Computed values

MgRa2F6 in Fm-3m, no. 225 by DFT-HSE06 → net magnetization 0.00 μB per atom
BeHgS2 in I-42d, no. 122 by DFT-r2SCAN → net magnetization 0.00 μB per atom
ZnRuMo in I4mm, no. 107 by DFT-r2SCAN → net magnetization 0.00 μB per atom
Ru3VB8 in Pmm2, no. 25 by DFT-r2SCAN → net magnetization 0.00 μB per atom
ZnYAsO in P4/nmm, no. 129 by DFT-r2SCAN → net magnetization 0.00 μB per atom
KGe3TaO9 in P-6c2 by r²SCAN+rVV10 → net magnetization 0.00 μB per atom
Rb2TeO4 in Fd-3m, no. 227 by DFT-r2SCAN → net magnetization 0.00 μB per atom
KW2O6 in Fm-3m by DFT-PBEsol → net magnetization 0.00 μB per atom
CaNiAsH2 in Immm by DFT-r2SCAN → net magnetization 0.00 μB per atom
ZnK2Te2 in Ibam, no. 72 by DFT-r2SCAN → net magnetization 0.00 μB per atom
Bi2LaO4I in P4/mmm, no. 123 by r²SCAN+D4 → net magnetization 0.00 μB per atom
In2Ti4CN in P-3m1, no. 164 by DFT-PBEsol → net magnetization 0.00 μB per atom